At the r²SCAN level, the 96 O atoms in low-density non-crystalline InGaZnO4 (mass density 4.75 g/cm³) (defect-free, melt-quenched sample 6) (remark: not checked against measurements; a learned potential made the glass) shows a mean O 1s core-level binding-energy shift in the initial-state approximation for the 7 sites bonded to 3 In, with respect to the mean of all O sites of -0.16 eV, a mean initial-state 1s binding energy of the 4 O atoms bound to 3 In and 1 Zn minus that of all O atoms of 0.35 eV, a mean initial-state 1s binding energy of the 10 O atoms bound to 1 In and 2 Ga minus that of all O atoms of 0.26 eV, a mean O 1s core-level binding-energy shift for the 17 sites with 1 In, 1 Ga and 1 Zn nearest neighbors (initial state, relative to the mean of all O sites) of -0.07 eV, a mean O 1s core-level binding-energy shift for the 4 sites with 1 In, 1 Ga and 2 Zn nearest neighbors (initial state, relative to the mean of all O sites) of 0.38 eV and a mean initial-state 1s binding energy of the 3 O atoms bound to 1 In and 2 Zn minus that of all O atoms of -0.45 eV.
According to r²SCAN, the 12 O atoms (those within 4 Å of the defect) at an O vacancy (charge 0; the missing O was bonded to 2 In and 1 Ga; nearest metals Ga at 1.6 Å, In at 1.9 Å, In at 2.6 Å, Zn at 2.7 Å and Zn at 2.9 Å) in amorphous 2:1:1 indium-gallium-zinc oxide (remark: not checked against measurements; a learned potential made the glass) has a mean initial-state O 1s core-level shift (CLS) in binding energy vs. the same atoms without the defect of 0.04 eV.